Computed values

Formula & Space group & Case & Theory & Remark & me* [mₑ] & lab value \\
\hline
KInHf2O6 & No. 123 & - & r2SCAN meta-GGA & - & 0.37 & - \\
WTeO6 & No. 99 & - & LDA+U & - & 0.30 & - \\
Pb2SnI6 & P3m1 & +3% biaxial strain in the (0001) plane & DFT-LDA & - & 0.35 & - \\
MgZn4S3Se2 & No. 160 & -2.4% biaxial strain in the (0001) plane & DFT (PBEsol) & - & 0.15 & - \\
PbSnS2 & - & atomically thin sheet, +0.75% biaxial strain in its plane & DFT (PBEsol) & doubtful & 0.21 & - \\
Li2Co3TaO8 & R-3m & - & DFT (PBE) & - & 1.07 & - \\
Nb2O5 & No. 10 & -3% uniaxial strain along [010] & r2SCAN meta-GGA & doubtful & 0.96 & unstrained Nb2O5 (phase not stated): electron mass 3 m_e (density-of-states) \\
YSc4In3N8 & No. 6 & +1% biaxial strain in the (001) plane & revPBE & - & 0.38 & - \\